- NaMgAs (space group P4/nmm, tetragonal): HSE06+SOC Seebeck coefficient at zero doping and T = 900 K -639 μV K⁻¹